With vdW-DF2, we obtain for Sn2Ge3SSe4 [R3m] (remark: doubtful: it relaxed to a cell whose proportions differ from the given one's by over 8%) an E_f of -0.4 eV atom⁻¹. Calculations on Bi1 Na1 Te2 [No. 160] with HSE yield a computed Eg^dir of 1.877 eV. Calculations on Al1 P1 Se1 Zn1 [No. 160] (+2.4% biaxial strain parallel to (0001)) with PET-OMAD-S (machine-learned potential) yield a strain energy per atom of 11.39 meV atom⁻¹ and an average in-plane stress (tensile positive) of 3.457 GPa. Calculations on CsRb2NaF4 [Imm2] with GGA-PBEsol yield a volume of 21 Å^3/atom. Calculations on As1 Be1 K2 P1 Rb2 [No. 160] (ε = -3% along [11-20], all other strain components zero) with GGA-PBEsol yield a wavenumber of the lowest-lying optical phonon at the Brillouin zone centre (negative if imaginary) of 39.83 cm-1. With rVV10, we obtain for Al3 Rh1 [No. 223] a volume of 15 Å^3/atom. With SevenNet-0 (machine-learned potential), we obtain for ordered In0.6Ga0.4P0.8As0.2 [No. 44] (-0.5% biaxial strain parallel to (001)) a strain energy per atom of 0.345 meV atom⁻¹ and an average in-plane stress (tensile positive) of -0.452 GPa. Calculations on Ag4 Cl5 Na1 [No. 139] (under uniaxial strain of -0.75% in the [001] direction) with r²SCAN+D4 yield a strain energy per atom of 0.190 meV atom⁻¹ and a uniaxial normal stress (compression negative) of -0.390 GPa. Calculations on α-W2C [P-3m1] with PET-MAD-S 1.6 (machine-learned potential) yield a wavenumber of the lowest-lying optical phonon at the Brillouin zone centre (negative if imaginary) of 122.5 cm-1. Calculations on HfZr3In2 [P-3m1] with HSE yield an E_f of -0.3 eV atom⁻¹. Calculations on LuSb2O4Cl [P4/mmm] (+2.4% biaxial strain in the (100) plane, other dimensions held) with r²SCAN+D3(BJ) yield a computed Eg^dir of 1.893 eV. With r²SCAN+D3(BJ)-ATM, we obtain for Be1 Mg1 Te4 Zn2 [No. 156] (remark: doubtful) an electron effective mass m* of 0.18 mₑ. Calculations on Zn3Se2Te [P3m1] with r²SCAN yield an electron effective mass m* of 0.12 mₑ. With r²SCAN, we obtain for ordered Cd0.5Zn0.5GeBi2 [No. 82] (-3% biaxial strain parallel to (001)) a unit-cell parameter a of 6.275 Å, a cell length c of 13.15 Å, a ρ_calc of 7.432 g/cc, a mean NN distance of 2.734 Å, a minimum first-shell distance around Bi of 2.705 Å and a longest Bi–neighbour distance in the first coordination sphere of 2.842 Å. With r²SCAN, we obtain for C4 Pt1 Si4 Sn1 [No. 156] a wavenumber of the lowest-lying optical phonon at the Brillouin zone centre (negative if imaginary) of 52.93 cm-1. With HSE, we obtain for Sn5GeS2Se2Te2 [Cm] a volume of 28 Å^3/atom.